First-principles data

With a calculation of effective masses (r2SCAN on HSE06's structure, without spin-orbit coupling), we obtain for Be₃Ga₄Si₃B₂N₁₂ [Pc] a m*_DOS,e of 0.45 m_0, a density of states effective mass of holes mdh of 2.81 m_0, a mean hole effective mass mh* of 2.10 m_0, a minimum interband spacing to the next-higher band over near-edge electron states of 0.32 eV, a smallest principal value of the conduction-band effective mass tensor of 0.43 m_0 and a heaviest principal electron mass of 0.48 m_0.
With LDA, we obtain for Y₄Hf₅N₁₀ [P2/m] a calculated density of 9.31 g/cm3, a ΔE vs. competing phases of 56 meV per atom and a D(EF) of 0.20 per eV per atom.
With r2SCAN, we obtain for Ru₂AlGe (210) [Fm3̄m] a work function φ of 4.54 eV.
With r2SCAN, we obtain for Ba₃AgWO₆F (001) [P2₁] (alt. termination) a surface energy γ of 0.51 J/m^2.
With r2SCAN, we obtain for Mg₂Fe₃Ni₉P₇ [P6̄] an average volume per atom of 11.7 Å³/atom.
With r2SCAN, we obtain for Hf₃C₂As₂ [R3̄m] a formation energy per atom of -0.80 eV/atom.
With RPBE, we obtain for Ti₂GaAl₄Ge [C2/m] (slab: large) an adsorption energy of atomic hydrogen at the GGA-RPBE level of -0.23 eV, an adsorption energy of atomic nitrogen at the GGA-RPBE level of -1.03 eV and a ΔE_H* − ΔE_N* (RPBE) of 0.80 eV.
Calculations on Zr₄MoGe₃ (210) [I4/mcm] with LDA yield a surface energy γ of 2.23 J/m^2.
With r2SCAN, we obtain for Si₃O₆S (101̄) [P2₁] (remark: may be polar) a surface energy γ of 1.53 J/m^2.
With r2SCAN+rVV10, we obtain for ZrOSe [P2₁3] a Wulff-averaged surface energy of 0.96 J/m^2, a largest {hkl} Wulff area fraction of 51 %, a Wulff shape flatness of 1, an equilibrium crystal shape (ECS) elongation of 1, a particle sphericity from the Wulff construction of 0.94 and an energy of formation of a 5 nm nanocrystal of -2.544 eV/atom.
Calculations on Ni₃PtGe₄ (102) [Pm] (NM calculation) with r2SCAN yield a surface energy γ of 1.42 J/m^2.
Calculations on CsHf₃Ta₂B₁₂ [Pbcm] with r2SCAN yield a calculated density of 8.22 g/cm3, a ΔE vs. competing phases of 35 meV per atom, a cohesive energy Ec of 6.88 eV/atom and a D(EF) of 0.15 per eV per atom.
Calculations on Ba₂Ac₂Si₂O₉ [P2₁/c] with r2SCAN yield a calculated density of 5.89 g/cm3, a ΔE vs. competing phases of 37 meV per atom and a cohesive energy Ec of 6.45 eV/atom.
Calculations on BeSiAs₂ [Pmc2₁] with HSE06 yield a calculated Eg^dir of 1.53 eV, a calculated band gap with SOC of 1.10 eV, a calculated density of 4.12 g/cm3 and a ΔE vs. competing phases of 15 meV per atom.
With r2SCAN+rVV10, we obtain for Ta₂BSe₂ (0001) [R3̄m] a work function φ of 5.34 eV.
Calculations on Ni6GaSi [P4/mmm] with r2SCAN yield a formation energy per atom of -0.36 eV/atom.